Simulation summary

When Ruddlesden-Popper Ba2ZrO4 (I4/mmm) is calculated with r2SCAN, the electron density of states mass is 1.4 m_e, the effective density of conduction states at 300 K is 4.2e+19 per cm³, the distance to the next conduction band is 0.25 eV, the hole mass is 2.0 m_e, the hole density of states mass is 5.5 m_e and the effective density of valence states at 300 K is 3.2e+20 per cm³.
We ran r²SCAN+rVV10 on AlCuP2S6 (R3) and found that its electron density of states mass is 0.48 m_e, its effective density of conduction states at 300 K is 8.4e+18 per cm³, its distance to the next conduction band is 0.98 eV, its hole mass is 1.3 m_e, its hole density of states mass is 5.3 m_e and its effective density of valence states at 300 K is 3e+20 per cm³.
When TlAcSe2O8 (C2/m) is calculated with r2SCAN, the electron density of states mass is 0.66 m_e, the effective density of conduction states at 300 K is 1.3e+19 per cm³, the distance to the next conduction band is 1.04 eV, the hole mass is 4.9 m_e, the hole density of states mass is 9.1 m_e and the effective density of valence states at 300 K is 6.9e+20 per cm³.
When TbRbSeS (R3m) is calculated with r²SCAN+rVV10, the electron density of states mass is 1.3 m_e, the effective density of conduction states at 300 K is 3.9e+19 per cm³, the distance to the next conduction band is 2.51 eV, the hole mass is 0.79 m_e, the hole density of states mass is 1.6 m_e and the effective density of valence states at 300 K is 5.2e+19 per cm³.
When TaCoSr3O7 (Aea2) is calculated with r²SCAN+U, the electron density of states mass is 1.3 m_e, the effective density of conduction states at 300 K is 3.8e+19 per cm³, the distance to the next conduction band of its spin is 0.10 eV, the hole mass is 0.94 m_e, the hole density of states mass is 2.7 m_e and the effective density of valence states at 300 K is 1.1e+20 per cm³.
When Ca3SbAs (Pmmn) is calculated with r²SCAN+rVV10, the electron density of states mass is 0.54 m_e, the effective density of conduction states at 300 K is 1e+19 per cm³, the distance to the next conduction band is 0.67 eV, the hole mass is 0.53 m_e, the hole density of states mass is 0.80 m_e and the effective density of valence states at 300 K is 1.8e+19 per cm³.
When ZrTb3Rb3S8 (R-3m) is calculated with r²SCAN+rVV10, the electron density of states mass is 0.73 m_e, the effective density of conduction states at 300 K is 1.6e+19 per cm³, the distance to the next conduction band is 0.19 eV, the hole mass is 0.87 m_e, the hole density of states mass is 2.0 m_e and the effective density of valence states at 300 K is 7.3e+19 per cm³.
We ran r²SCAN+rVV10 on YKCs2Br6 (P2_1/c) and found that its electron density of states mass is 3.7 m_e, its effective density of conduction states at 300 K is 1.8e+20 per cm³, its distance to the next conduction band is 0.00 eV, its hole mass is 11 m_e, its hole density of states mass is 14 m_e and its effective density of valence states at 300 K is 1.3e+21 per cm³.